First-principles data

According to r2SCAN+rVV10, a gain peak (mostly the symmetric B-H stretch of BH3 bonded to Si) in the infrared difference spectrum (after less before, reacting groups only, field normal to the surface, 20 cm-1 line width) of the step B2H6(g) → BH3* + BH3(g) (at an adatom and the nearest rest atom (bare Si and bare Si)) on clean Si(111)-2×2 with adatoms (cell area 1.5 nm²) (remark: the product may have lower forms) has a harmonic frequency of 2378 1/cm.

At the r2SCAN+rVV10 level, ruthenium (0001) surface, bare before adsorption, with 1.3 × 10¹⁴ F atoms/cm² adsorbed (0.76 nm² surface cell) (remark: from a provisional projection) shows an avg. ICOHP (Ru–Ru back bonds, intact), before modification, surface Ru binding 1 added F of -1.57 eV and a final-state average ICOHP of the unbroken back bonds to Ru of surface Ru atoms having 1 added F neighbours of -1.49 eV.

According to r2SCAN+rVV10, MoCl5 adsorbed on a full inhibitor layer of benzotriazole (bound by benzotriazole → C6H5N3*; 2.0 per nm²), less one molecule per cell, on bare W(110) (1.48 nm² cell) has a shortest adsorbate–surface Mo–W distance (Mo of the adsorbate, W of the surface) of 2.66 Å, a shortest adsorbate–surface Cl–W distance (Cl of the adsorbate, W of the surface) of 2.44 Å, a height of the precursor Mo atom above the topmost heavy atom of the undisturbed layer of 0.0 Å and a Bader net charge of the adsorbate of -1.79 e.

At the optB88-vdW//rev-vdW-DF2 level, the elementary step CH3C(CH2)OH* → CH3C(CH)OH* + H* at the Ni/Si-terminated (111) surface of NiSi (remark: not checked against measurements) shows a ΔE of reaction with adsorbates at infinite separation of 0.01 eV.

At the rev-vdW-DF2//r2SCAN+rVV10 level, the reaction CF3COOH → O2CCF3* + H* on bare Cu(111) (0.88 nm² cell) (remark: not checked against measurements) shows a ΔE_rxn (separated reactants → adsorbed products) of -0.82 eV.

According to r2SCAN + T-matrix and Boltzmann transport, a fluorine-on-oxygen substitution in α-alumina (charge +1, defect conc. 1E20 cm-3, w/o free-carrier scattering) (remark: this method missed its lab check on dopants that give free carriers; the defect's scattering is probably a little low) has a mode-averaged phonon-defect scattering rate at ν = 2 THz of 0.15 ns⁻¹, a mode-averaged phonon-defect scattering rate at ν = 3 THz of 0.82 ns⁻¹, a mode-averaged phonon-defect scattering rate at ν = 4 THz of 2.9 ns⁻¹, a mode-averaged phonon-defect scattering rate at ν = 6 THz of 21 ns⁻¹, a mode-averaged phonon-defect scattering rate at ν = 8 THz of 48 ns⁻¹ and a mode-averaged phonon-defect scattering rate at ν = 12 THz of 78 ns⁻¹.

According to harmonic transition-state theory on RPBE//rev-vdW-DF2, CH2NH2* dissociation to CHNH2* + H* over the hexagonal MoSi2(10-11) surface with Si termination (remark: the surface itself rearranges) has a log10 of the forward rate coefficient in s⁻¹ at 200 °C of 5.4, a log10 of the forward rate coefficient in s⁻¹ at 300 °C of 6.7 and a log10 of the forward rate coefficient in s⁻¹ at 400 °C of 7.7.

At the r²SCAN level, an added Ru atom in a-Ta39Al14N47 (inserted into the largest voids, then relaxed, average over sites) (remark: a learned potential made the glass) shows a q_Bader(Ru) at the lowest-barrier saddle point of -0.17 e, a Ru Bader volume in the transition state for the lowest-barrier migration hop of 17.8 Å³, a local moment on the Ru atom at the top of the lowest migration barrier of 0.0 μB and a Ru nearest-neighbor distance in the transition state of the easiest hop of 2.15 Å.

According to DD-PBE0 on HSE06 geometries, a chromium-on-silicon substitution in alpha-quartz silica in P3221 (charge -2, spin 2, about C2 symmetry, nucleus: O with 2 Si at 1.60 to 1.63 Å, 3.47 Å from the atom with the most spin, mean of 2 alike) has a ¹⁷O hyperfine coupling (Axx + Ayy + Azz)/3 of -0.04 MHz, an anisotropic ¹⁷O hyperfine coupling constant b (A∥ = a + 2b) of -0.26 MHz, a ¹⁷O CQ of -5.46 MHz and an integrated spin magnetization in the atom's Voronoi volume of 0.003 electrons.

According to PBE0-D3(BJ), gaseous MoO2HF has an electric dipole moment of 1.43 D, an E_HOMO of -9.93 eV, a computed HOMO/LUMO gap, ΔEH-L of 6.41 eV, a ZPE correction to the electronic energy of 41.2 kJ/mol, a standard molar entropy at 298 K of 302 J/(mol K) and a harmonic wavenumber of the most intense infrared absorption of 1043 1/cm.

At the PBE0-D3(BJ)//ωB97X-D3(BJ) level, the gas-phase dissociative ionization e⁻ + ZnH(SiMe3) → Zn(SiMe3)⁺ + H + 2 e⁻ (remark: not checked against measurements) shows a thermodynamic threshold energy at 0 K of 8.96 eV.

According to r2SCAN+rVV10, the reaction CH3* + H* → CH4(g) (recombinative desorption) at the two atoms of one dimer (Si-CH3 and Ge-H) on otherwise unpassivated Si(001)-(2×1) (2.36 nm² surface cell) (remark: other bonds change too; the surface rearranged as it relaxed) has a d(C–H) at the TS (bond formed) of 1.46 Å, a d(Si–C) at the TS (bond cleaved) of 2.09 Å, a d(Ge–H) at the TS (bond cleaved) of 2.01 Å and a lower bound on the imaginary frequency of the transition state of 1182 1/cm.

According to r²SCAN, the Σ17 (530)[001] symmetric tilt grain boundary in β-Sn (remark: r2SCAN puts another bulk phase lower; may depend on the cell's size; the boundary is a wide layer) has a nearest-neighbour Sn–Sn distance of 2.98 Å.

According to RPBE//PBE0-D3(BJ), the gas-phase reaction Pt(acac)2 → Pt(acac)(CH3) + CH3C(O)CHCO (acac: acetylacetonate) (remark: not checked against measurements) has a reaction enthalpy at 298 K of 226.2 kJ/mol.

At the scalar-relativistic MP2 level, an isolated system of one neutral manganese atom and one neutral gallium atom (ΔE = E_pair − ΣE_atom, lowest electronic state identified) (remark: not checked against measurements) shows an interaction energy at a separation of 1.3 Å of 23.56 eV, an interaction energy at a separation of 1.4 Å of 17.29 eV, an interaction energy at a separation of 1.5 Å of 11.55 eV, an interaction energy at a separation of 1.6 Å of 7.783 eV, an interaction energy at a separation of 1.8 Å of 3.637 eV and an interaction energy at a separation of 2 Å of 1.834 eV.

At the r²SCAN level, C substituting for Si at the coincidence interface of Si-terminated NiSi2(111) with Ti-terminated TiN(111) (Γ = 1/0.88 atoms/nm², 7:12 interface supercell, twisted by 10.9°, TiN lattice strained -2.8% and -2.8%) (remark: not checked against measurements; an idealized interface, with no sites tried inside the TiN) shows a solute segregation energy to the energetically preferred site from a substitutional site in bulk NiSi2 (negative if bound) of -2.16 eV.